Computed values

According to HSE12, BaMoSe3 (space group Pm-3m) has a density of electronic states g(E) within roughly 0.2 eV on either side of the Fermi level of 0.504 states/eV per atom.

At the PBE0-1/3+SOC level, NaIBr<sub>2</sub> (space group R-3m) shows a calculated lowest direct band-gap energy E<sub>dir</sub> of 3.533 eV.